SnAsSe₃ (No. 160) / r2SCAN+rVV10 / plasma frequency along the a axis 3.22 eV / intraband plasma frequency for b-axis polarisation 3.22 eV / intraband plasma frequency for c-axis polarisation 2.72 eV / free-carrier plasma frequency along the direction where it is highest 3.22 eV
rock-salt YP (Fm-3m) / r2SCAN+rVV10 / plasma frequency along the a axis 1.81 eV / intraband plasma frequency for b-axis polarisation 1.81 eV / intraband plasma frequency for c-axis polarisation 1.81 eV / free-carrier plasma frequency along the direction where it is highest 1.81 eV
AuGeTe (No. 31) / r2SCAN+rVV10 / plasma frequency along the a axis 5.02 eV / intraband plasma frequency for b-axis polarisation 1.40 eV / intraband plasma frequency for c-axis polarisation 3.76 eV / free-carrier plasma frequency along the direction where it is highest 5.02 eV
NaNi₃S₃ (No. 176) / r2SCAN+rVV10 / plasma frequency along the a axis 0.66 eV / intraband plasma frequency for b-axis polarisation 0.66 eV / intraband plasma frequency for c-axis polarisation 4.39 eV / free-carrier plasma frequency along the direction where it is highest 4.39 eV
BaBi₂ (No. 63) / r2SCAN+rVV10 / plasma frequency along the a axis 5.12 eV / intraband plasma frequency for b-axis polarisation 0.90 eV / intraband plasma frequency for c-axis polarisation 4.17 eV / free-carrier plasma frequency along the direction where it is highest 5.12 eV
PdTeI (P42/mmc) / r2SCAN+rVV10 / plasma frequency along the a axis 1.23 eV / intraband plasma frequency for b-axis polarisation 1.23 eV / intraband plasma frequency for c-axis polarisation 6.75 eV / free-carrier plasma frequency along the direction where it is highest 6.75 eV
titanium(III) oxyfluoride (No. 123) / r2SCAN+rVV10 / plasma frequency along the a axis 5.68 eV / intraband plasma frequency for b-axis polarisation 5.68 eV / intraband plasma frequency for c-axis polarisation 1.64 eV / free-carrier plasma frequency along the direction where it is highest 5.68 eV
TaNb₂B₆ (No. 191) / r2SCAN+rVV10 / plasma frequency along the a axis 8.49 eV / intraband plasma frequency for b-axis polarisation 8.49 eV / intraband plasma frequency for c-axis polarisation 7.72 eV / free-carrier plasma frequency along the direction where it is highest 8.49 eV